1. wurtzite GaN with 16.7% Zn and 16.7% Sn on the cation sublattice, stress-free, one quasi-random Ga32Zn8Sn8N48 cell, lowest unconstrained path found for polarization reversal in 48 formula units: r2SCAN meta-GGA (remark: not checked against measurements) polarisation switching barrier 93.2 meV per formula unit
2. Hf$_{0.5}$Zr$_{0.5}$O$_{2}$ (polar orthorhombic Pca2₁) doped with Eu on 6.25% of the cation sublattice and charge-balanced by vacancies on 1.56% of O sites, stress-free, one quasi-random Hf15Zr15Eu2O63 cell, uniform polarization reversal with oxygen crossing the cation planes, through Pbcm: r2SCAN meta-GGA (remark: not checked against measurements) polarisation switching barrier 152.1 meV per formula unit, reaction energy of polarization switching, E$_{final}$ − E$_{initial}$, without dopant rearrangement 4.4 meV per formula unit, P$_{sp}$ (half the switching charge along c) 67.3 μC/cm2
3. AlN (wurtzite), Hf content 6.25% of cation sites, compensating cation vacancies 2.08% of cation sites, (0001) film at 0% biaxial strain, one quasi-random Al44Hf3N48 cell, lowest unconstrained path found for polarization reversal in 48 formula units: r²SCAN+rVV10 (remark: not checked against measurements) polarisation switching barrier 80.6 meV per formula unit
4. wurtzite GaN with Zn on 16.7% of the cation sites and Ge on 16.7% of the cation sites, stress-free, one quasi-random Ga32Zn8Ge8N48 cell, lowest unconstrained path found for polarization reversal in 48 formula units: HSE06 on r²SCAN+rVV10 geometries (remark: not checked against measurements) polarisation switching barrier 100.7 meV per formula unit
5. Hf$_{0.5}$Zr$_{0.5}$O$_{2}$ (polar orthorhombic Pca2₁) doped with Sc on 12.5% of the cation sublattice and charge-balanced by vacancies on 3.12% of O sites, (001) film at +2% biaxial strain, one quasi-random Hf14Zr14Sc4O62 cell, uniform polarization reversal through the tetragonal structure: r²SCAN+rVV10 (remark: not checked against measurements; the tetragonal structure is distorted) polarisation switching barrier 24.7 meV per formula unit, reaction energy of polarization switching, E$_{final}$ − E$_{initial}$, without dopant rearrangement 6.0 meV per formula unit, P$_{sp}$ (half the switching charge along c) 36.4 μC/cm2
6. Hf$_{0.5}$Zr$_{0.5}$O$_{2}$ (polar orthorhombic Pca2₁) doped with Ba on 3.12% of the cation sublattice and charge-balanced by vacancies on 1.56% of O sites, (001) film at -2% biaxial strain, one quasi-random Zr16Hf15BaO63 cell, uniform polarization reversal with oxygen crossing the cation planes, through Pbcm: r2SCAN meta-GGA (remark: not checked against measurements) polarisation switching barrier 133.8 meV per formula unit, reaction energy of polarization switching, E$_{final}$ − E$_{initial}$, without dopant rearrangement 0.7 meV per formula unit, P$_{sp}$ (half the switching charge along c) 63.2 μC/cm2
7. HfO$_{2}$ (polar orthorhombic Pca2₁) doped with La on 12.5% of the cation sublattice and charge-balanced by vacancies on 3.12% of O sites, (001) film at 0% biaxial strain, one quasi-random Hf28La4O62 cell, uniform polarization reversal with oxygen crossing the cation planes, through Pbcm: DFT (PBEsol) (remark: not checked against measurements; includes an atom's hop to another site) polarisation switching barrier 180.6 meV per formula unit, reaction energy of polarization switching, E$_{final}$ − E$_{initial}$, without dopant rearrangement 50.7 meV per formula unit, P$_{sp}$ (half the switching charge along c) 74.3 μC/cm2
8. Hf$_{0.5}$Zr$_{0.5}$O$_{2}$ (orthorhombic, Pca21, polar) with 1.56% of the anions replaced by Se, stress-free, one quasi-random Hf16Zr16O63Se cell, uniform polarization reversal through the tetragonal structure: DFT (PBEsol) (remark: not checked against measurements; the tetragonal structure is distorted) polarisation switching barrier 81.7 meV per formula unit, reaction energy of polarization switching, E$_{final}$ − E$_{initial}$, without dopant rearrangement 4.1 meV per formula unit, P$_{sp}$ (half the switching charge along c) 54.9 μC/cm2